Computed values

DFT (LDA) gives a two-dimensional (2D) nanosheet of Pt$_3$TeS$_2$Se$_3$ (remark: doubtful: it includes the strain energy of another functional's geometry) a ΔE$_{mix}$ vs. isostructural 2D PtSSe and 2D PtTeSe of -8.951 meV atom⁻¹.
DFT-PBEsol gives a sheet of Pt2TeSSe2 (remark: doubtful: the cell and its end members may not have kept one structure) a ΔE$_{mix}$ vs. isostructural 2D PtSSe and 2D PtTeSe of -4.908 meV atom⁻¹.
RPBE predicts that a sheet of Pt4TeS3Se4 (remark: doubtful: it includes the strain energy of another functional's geometry) has a ΔE$_{mix}$ vs. isostructural 2D PtSSe and 2D PtTeSe of -7.987 meV atom⁻¹.